Task: estimate the TM result for Mg₈In₃ [#12] (remark: doubtful: it includes the strain energy of another functional's geometry).
Answer: formation energy -0.1 eV per atom

Q: What does DFT (PBEsol) give for RbLiCd₃O₄ [#8]?
A: The formation energy is -1.2 eV per atom.

Q: What does MACE-MPA-0 (machine-learned potential) give for Ca₄In₂Ga₂P₃N [#107]?
A: The formation energy is -0.7 eV per atom.

Q: What does SevenNet-l3i5 (machine-learned potential) give for black ZnP₂?
A: The formation energy is -0.3 eV per atom.
Measurements on ZnP2 (tetragonal, P41212) find a formation enthalpy of -101.7 kJ/mol (298 K).

Q: What does DFT (PBEsol) give for Ir₂CoNiRh₂Al₈ [#44]?
A: The formation energy is -0.8 eV per atom.

Q: What does MACE-MPA-0 (machine-learned potential) give for Al7RhNi6Ag2 [I-42m]?
A: The formation energy is -0.4 eV per atom.

Task: estimate the r2SCAN+D3(BJ)-ATM result for Hf2CN4 [P-3m1].
Answer: formation energy -1.3 eV per atom

Task: estimate the vdW-DF2 result for KAgLa₂Cd₂F₁₂ [#174] (remark: doubtful: it includes the strain energy of another functional's geometry).
Answer: formation energy -3.4 eV per atom